DFT results

- Pd3Au3Cu3In2Sn in P-1: PET-MAD-S 1.6 (machine-learned potential) formation energy from the elements -0.23 eV per atom